Calculated properties

Task: estimate the DFT-PBEsol result for tetragonal Ga2PN (space group P4/mmm) (-2.4% equibiaxial strain in (001)).
Answer: softest optical mode frequency at q = 0 (negative if unstable) -244.9 1/cm

Task: estimate the DFT-r2SCAN result for monoclinic Sr2CN2I2 (space group C2/m) (remark: without LO-TO splitting).
Answer: highest-frequency Γ mode without LO–TO splitting 2057 1/cm

Q: What does LAK give for orthorhombic ordered In0.8Al0.2Sb0.6As0.4 (space group Imm2)?
A: The calculated lowest direct bandgap is 0.507 eV.

Task: estimate the DFT-PBEsol result for orthorhombic Sc2S3 (space group Pbcn).
Answer: volume per atom 19.9 Å³ per atom